First-principles data

Calculations on AlBNSb (11-20) (space group R3m) (6.8 Å film) with PBEsol yield an average nearest-neighbor distance ⟨dNN⟩ of 1.774 Å, a distance between the top and bottom atomic planes of the slab of 6.218 Å and a separation of the closest pair of atoms of 1.421 Å.

Calculations on Sr2PdO3 (100) (space group Immm) (7.2 Å film) with PBE yield an average nearest-neighbor distance ⟨dNN⟩ of 2.137 Å, a distance between the top and bottom atomic planes of the slab of 5.286 Å and a separation of the closest pair of atoms of 2.026 Å.